formula  space group  functional  result
ThRe4Si2  #58  r2SCAN  interband ε_2 at 3 eV 27; interband ε_2 at 5 eV 13
Pd6Pt5Sn  #65  r2SCAN  interband ε_2 at 0.5 eV 131; interband ε_2 at 0.75 eV 71; interband ε_2 at 1 eV 54; interband ε_2 at 1.25 eV 39; interband ε_2 at 1.5 eV 30; interband ε_2 at 2 eV 20
MgPt5P  #123  r2SCAN  interband ε_2 at 3 eV 16; interband ε_2 at 5 eV 6.8
ZrNiC  #189  r2SCAN  interband ε_2 at 0.5 eV 53; interband ε_2 at 0.75 eV 31; interband ε_2 at 1 eV 28; interband ε_2 at 1.25 eV 27; interband ε_2 at 1.5 eV 19; interband ε_2 at 2 eV 19
telluronevskite (Bi3TeSe2)  #164  r²SCAN+rVV10  interband ε_2 at 0.5 eV 12; interband ε_2 at 0.75 eV 11; interband ε_2 at 1 eV 12; interband ε_2 at 1.25 eV 11; interband ε_2 at 1.5 eV 14; interband ε_2 at 2 eV 25
La2Pd3Au  Fmmm  r2SCAN  interband ε_2 at 0.5 eV 30; interband ε_2 at 0.75 eV 30; interband ε_2 at 1 eV 24; interband ε_2 at 1.25 eV 16; interband ε_2 at 1.5 eV 13; interband ε_2 at 2 eV 15
Pt4Cu15Au  #123  r2SCAN  interband ε_2 at 0.5 eV 28; interband ε_2 at 0.75 eV 35; interband ε_2 at 1 eV 41; interband ε_2 at 1.25 eV 28; interband ε_2 at 1.5 eV 24; interband ε_2 at 2 eV 17
YZrZn10  Pmmm  r2SCAN  interband ε_2 at 3 eV 19; interband ε_2 at 5 eV 9.9